First-principles data

With r²SCAN, we obtain for amorphous hafnium zirconium oxynitride (Zr/(Hf+Zr) = 0.46, N/(N+O) = 0.5) (remark: a learned potential made the glass) a static dielectric constant of 27.4.

Calculations on amorphous Hf58Sr30Al12 oxide with r²SCAN (remark: a learned potential made the glass) yield a static dielectric constant of 14.8.

With r²SCAN, we obtain for amorphous Ti78Ga22 oxide (remark: a learned potential made the glass) a static dielectric constant of 24.8.

With r²SCAN, we obtain for a-Hf₀.₅₇Zr₀.₃₂La₀.₁₁O₁.₉₄₅ (remark: a learned potential made the glass) a static dielectric constant of 21.3.

Calculations on amorphous Si68B16P16 oxide with r²SCAN (remark: a learned potential made the glass) yield a static dielectric constant of 3.93.

Calculations on amorphous hafnium lanthanum oxynitride (La/(Hf+La) = 0.43, N/(N+O) = 0.39) with r²SCAN (remark: a learned potential made the glass) yield a static dielectric constant of 23.9.

With r²SCAN, we obtain for a-Sn₀.₅₆Si₀.₂Mg₀.₁₉Ga₀.₀₅O₁.₇₈₅ (remark: a learned potential made the glass) a static dielectric constant of 12.3.

Calculations on amorphous In42Si30Mg14Zn14 oxide with r²SCAN (remark: a learned potential made the glass) yield a static dielectric constant of 10.7.

Calculations on amorphous Si54Li30Al16 oxide with r²SCAN (remark: a learned potential made the glass) yield a static dielectric constant of 5.28.

With r²SCAN, we obtain for amorphous Ta59Ba32Nb9 oxide (remark: a learned potential made the glass) a static dielectric constant of 15.2.

Calculations on a-Zn₀.₇Sn₀.₃O₁.₃ with r²SCAN (remark: a learned potential made the glass) yield a static dielectric constant of 14.1.

Calculations on a-Zr₀.₅₅Al₀.₂₇Y₀.₁La₀.₀₈O₁.₇₇₅ with r²SCAN (remark: a learned potential made the glass) yield a static dielectric constant of 18.7.

With r²SCAN, we obtain for a-Si₀.₃₆Ta₀.₃₄Ti₀.₂Zr₀.₁O₂.₁₇ (remark: a learned potential made the glass) a static dielectric constant of 11.4.

With r²SCAN, we obtain for amorphous Si53B29Ti18 oxide (remark: a learned potential made the glass) a static dielectric constant of 4.61.

With r²SCAN, we obtain for a-Si₀.₈₄Ge₀.₁₆O₂ (remark: a learned potential made the glass) a static dielectric constant of 4.30.

With r²SCAN, we obtain for amorphous silicon aluminum boron oxynitride (Al/(Si+Al+B) = 0.37, B/(Si+Al+B) = 0.18, N/(N+O) = 0.21) (remark: a learned potential made the glass) a static dielectric constant of 6.30.